Calculated properties

Q: What does PBEsol + SOC give for SrIr2Ge2 (space group I4/mmm)?
A: The transition temperature T_c calculated with μ* set to 0.10 is 0.00 K and the transition temperature T_c calculated with μ* set to 0.16 is 0.00 K.

Q: What does PBEsol + SOC give for In2 Ir2 Sr1 (space group I4/mmm)?
A: The transition temperature T_c calculated with μ* set to 0.10 is 0.00 K and the transition temperature T_c calculated with μ* set to 0.16 is 0.00 K.